[HSEsol] In31PSe32S16 (Cm): calculated band gap with SOC = 1.70 eV, density = 4.21 g/cm³, formation energy ΔE_cp relative to the most competing phases = 74 meV/atom